{"formula": "cubic strontium hafnate", "sg": "Pm-3m, cubic", "case": "Pmmm prior to relaxation", "xc": "WC", "energy relative to the Pm-3m structure [meV/atom]": 0.00}
{"formula": "SrCu2GeSb2", "sg": "P-3m1, trigonal", "xc": "PET-MAD-S 1.6 (machine-learned potential)", "energy of formation [eV/atom]": -0.21}
{"formula": "TaNb2Cr2N5", "sg": "Imm2, orthorhombic", "case": "P = 5 GPa", "xc": "r2SCAN+rVV10", "net moment [μB/atom]": 0.51}
{"formula": "α-copper gallium oxide", "case": "applied [1-100]–[0001] shear of +3.38%", "xc": "HSE06 hybrid DFT", "remark": "doubtful", "hole mass (harmonic mean over directions) [m_e]": 2.367}
{"formula": "Mn3WO6", "sg": "R-3", "case": "-1.5% uniaxial strain along [11-20], other dimensions held", "xc": "TASK", "remark": "not the ground state", "net moment [μB/atom]": 1.50}
{"formula": "CuAgCdSiSe2Te2", "sg": "P1", "xc": "vdW-DF-C09", "theoretical band gap [eV]": 0.36}
{"formula": "CrPt2Cd", "sg": "P4/mmm, tetragonal", "xc": "r2SCAN meta-GGA", "volume [Å³/atom]": 15.7}
{"formula": "C2Cl4N3P", "sg": "Cmcm, orthorhombic", "xc": "DFT-LDA", "mean electron mass [m_e]": 5.28}
{"formula": "Nb3TeSe5", "sg": "Cm, monoclinic", "xc": "BEEF-vdW", "density of states within about 0.2 eV of the Fermi level [states/eV per atom]": 0.416}
{"formula": "SiC", "sg": "P3m1", "case": "+2% uniaxial strain along [1-100]", "xc": "EV93", "onset of strong absorption (10 per μm) [eV]": 4.774, "reflectance at 589 nm [%]": 21.54, "refractive index at 589 nm": 2.732, "extinction coefficient at 589 nm": 0.000, "refractive index at 193 nm": 4.018, "extinction coefficient at 193 nm": 1.720, "experiment": "unstrained SiC (wurtzite, P63mc): refractive index 2.648 (at 589.5 nm)"}
{"formula": "Pt2In", "sg": "Fm-3m, cubic", "case": "P = 15 GPa", "xc": "WC", "theoretical band gap [eV]": 0.00}
{"formula": "UIr3B2", "sg": "P6/mmm, hexagonal", "case": "+0.5% axial strain in the [0001] direction", "xc": "PET-OMat-S (machine-learned potential)", "remark": "without LO-TO splitting", "top optical phonon [cm-1]": 652}
{"formula": "Y2Pt3PdZn2", "sg": "P3m1, trigonal", "xc": "PET-OMAD-S (machine-learned potential)", "lowest optical phonon at the zone centre (negative if imaginary) [cm⁻¹]": 59.16}
{"formula": "Zn4Cd6SeSTe8", "sg": "P1, triclinic", "case": "+1% (001) biaxial strain, out-of-plane dimension fixed", "xc": "r2SCAN meta-GGA", "theoretical band gap [eV]": 1.17}
{"formula": "LaYNi4Ga2", "sg": "P-6m2, hexagonal", "xc": "HSE12s", "volume [Å³/atom]": 17.1}
{"formula": "Ga7AlSe5S3", "sg": "P3m1, trigonal", "case": "under biaxial strain of +0.75% in the (0001) plane", "xc": "rev-vdW-DF2", "energy relative to the unstrained cell [meV/atom]": 0.725, "mean in-plane stress, positive in tension [GPa]": 0.837}
{"formula": "SrTe3", "sg": "P-42_1m, tetragonal", "xc": "AM05", "remark": "doubtful: this method may have relaxed the cell to another structure than the given one", "lowest optical phonon at the zone centre (negative if imaginary) [cm⁻¹]": 13.55}
{"formula": "MgZn4O5", "sg": "Immm, orthorhombic", "xc": "r2SCAN meta-GGA", "volume [Å³/atom]": 9.7}
{"formula": "Hg2Li2SrP2", "sg": "R-3m", "xc": "r2SCAN meta-GGA", "volume [Å³/atom]": 21.0}
{"formula": "SrCu2GeS4", "sg": "I-42m", "xc": "SevenNet-l3i5 (machine-learned potential)", "energy of formation [eV/atom]": -0.76}
{"formula": "Li2YScTe4", "sg": "P2/m", "xc": "SevenNet-0 (machine-learned potential)", "shear modulus (Hill average) [GPa]": 16.40, "Young's modulus (Hill average) [GPa]": 42.54, "Poisson's ratio (Hill average)": 0.297, "longitudinal speed of sound in a polycrystal [km/s]": 3.385, "transverse speed of sound in a polycrystal [km/s]": 1.819, "elastic Debye temperature [K]": 200.2}
{"formula": "Co3Al2", "sg": "R-3m, rhombohedral", "case": "-0.8% axial strain in the [0001] direction", "xc": "r2SCAN meta-GGA", "mean transverse strain [%]": 0.093}
{"formula": "FeCo4Pt6Rh", "sg": "Pmm2, orthorhombic", "xc": "vdW-DF2", "net moment [μB/atom]": 0.99}
{"formula": "Pt10GaPb", "sg": "Pmmm, orthorhombic", "xc": "DFT (PBEsol)", "elastic Debye temperature [K]": 222.2}